DFT results

| Formula | Symmetry | Case | Functional | Remark | Result |
|---|---|---|---|---|---|
| intermetallic Mn₂OsSn | F-43m, cubic | - | HSE06 | - | theoretical band gap 0.00 eV |
| lithium sodium silver iodide (LiNaAg₂I₄) | I-42m, tetragonal | - | HSE06 | doubtful: it includes the strain energy of another functional's geometry | energy of mixing from LiAg3I4 and LiNa3I4 in the I-42m structure 1.149 meV/atom |
| GaMgNO | Pca2₁, orthorhombic | - | GGA-PBEsol | - | static dielectric constant 8.4 |
| lanthanum silver fluoride (LaAgF₄) | P4/mmm, tetragonal | - | GGA-PBEsol | - | refractive index at 193 nm 1.966; extinction coefficient at 193 nm 0.227; long-wavelength refractive index (mean over directions) 1.677; birefringence (extraordinary less ordinary index) -0.018 |
| intermetallic Ba₄Zn₃Bi₃ | Cm, monoclinic | - | GGA-PBEsol | - | volume 33.8 Å³/atom |
| SnCs₂Br₄I₂ | I4/mmm, tetragonal | - | GGA-PBEsol | - | bulk modulus 11 GPa |
| LuIr2Al3 | P6/mmm | - | HSEsol | - | density of states within about 0.2 eV of the Fermi level 0.452 states/eV per atom |
| MoW₂GeC₄ | P3m1, trigonal | +0.5% biaxial strain parallel to (11-20) | r²SCAN | without LO-TO splitting | highest zone-center phonon frequency 717 cm-1 |